At the DFT (r2SCAN) level, Ti2MoGe2 (No. 127) shows a shear modulus of 90 GPa and a Young's modulus of 230 GPa.
According to DFT (r2SCAN), NaAg3Al2 (P6/mmm) has a shear modulus of 37 GPa and a Young's modulus of 96 GPa.
According to r2SCAN+rVV10, Ca4Se3S (R3m) has a shear modulus of 6 GPa and a Young's modulus of 16 GPa.
According to DFT (r2SCAN), SrMgB2O5 (No. 14) has a shear modulus of 39 GPa and a Young's modulus of 101 GPa.